First-principles data

## Zn_2 on α-cristobalite SiO₂(101) with 4.9 F/nm², lowest form found, unreacted with the surface
HSE06+D3(BJ)//r²SCAN+rVV10 results
remark: the same calculation in r2SCAN+rVV10 missed its lab check
energy gain per atom on clustering of isolated adatoms (positive if clustering is favourable): 0.02 eV
energy required to detach a single atom from the cluster onto the bare surface as an isolated adatom: 0.04 eV
per-atom atomization energy of the supported cluster, to free atoms and the bare surface: 0.26 eV

## Co_3 on Cl-terminated Si(100)-(2×1), one Cl per dimer atom, lowest form found, including any reaction with the surface
DFT-PBEsol results
remark: the same calculation in r2SCAN+rVV10 missed its lab check; an atom lies within the surface; the lowest form lies wholly beneath the top layer; it reacts with the surface, and a lower structure may well be missing
energy gain per atom on clustering of isolated adatoms (positive if clustering is favourable): 0.36 eV
E_f/atom, referenced to the bulk metal: 0.39 eV
per-atom atomization energy of the supported cluster, to free atoms and the bare surface: 5.43 eV

## Mg_4 on clean TiC(100), lowest form found, unreacted with the surface
DFT-PBEsol results
remark: the same calculation in r2SCAN+rVV10 missed its lab check; a much lower form may have been missed
energy gain per atom on clustering of isolated adatoms (positive if clustering is favourable): 0.60 eV
energy required to detach a single atom from the cluster onto the bare surface as an isolated adatom: 0.97 eV
E_f/atom, referenced to the bulk metal: 0.14 eV
per-atom atomization energy of the supported cluster, to free atoms and the bare surface: 1.58 eV
dissociation energy into adsorbed 2-atom and 2-atom clusters: 0.97 eV

## Re_6 cluster on the clean wurtzite ZnO(101̄0) surface, lowest form found, unreacted with the surface
DFT-PBEsol results
remark: the same calculation in r2SCAN+rVV10 missed its lab check; a larger cell may hold a lower, longer shape; rests on an intact structure that is metastable against reacting with the surface; a cluster reacted with the surface in this method
energy gain per atom on clustering of isolated adatoms (positive if clustering is favourable): 3.97 eV
energy required to detach a single atom from the cluster onto the bare surface as an isolated adatom: 4.73 eV
E_f/atom, referenced to the bulk metal: 2.76 eV
per-atom atomization energy of the supported cluster, to free atoms and the bare surface: 6.03 eV
dissociation energy into adsorbed 3-atom and 3-atom clusters: 6.21 eV

## a 6-atom Mg cluster on bare monoclinic HfO2(-111), lowest form found, unreacted with the surface
DFT-PBEsol results
remark: the same calculation in r2SCAN+rVV10 missed its lab check; a larger cell may hold a lower, longer shape; rests on an intact structure that is metastable against reacting with the surface
energy gain per atom on clustering of isolated adatoms (positive if clustering is favourable): 0.29 eV
energy required to detach a single atom from the cluster onto the bare surface as an isolated adatom: 0.02 eV

## a 2-atom Cu cluster on θ-TaN(0001), with a full layer of NH in the places of the next N, lowest form found, unreacted with the surface
r²SCAN+rVV10 results
remark: this method missed its lab check; the program warned about an electronic state; the slab's magnetism may be an artefact; an idealized termination
energy gain per atom on clustering of isolated adatoms (positive if clustering is favourable): 0.09 eV
energy required to detach a single atom from the cluster onto the bare surface as an isolated adatom: 0.17 eV

## supported cluster of 6 tin atoms on bare β-Si₃N₄(0001), lowest form found, unreacted with the surface
HSE06+D3(BJ)//r²SCAN+rVV10 results
remark: the same calculation in r2SCAN+rVV10 missed its lab check; the surface is metastable, as it has a lower form
energy gain per atom on clustering of isolated adatoms (positive if clustering is favourable): 0.49 eV
per-atom atomization energy of the supported cluster, to free atoms and the bare surface: 4.63 eV
dissociation energy into adsorbed 4-atom and 2-atom clusters: 0.87 eV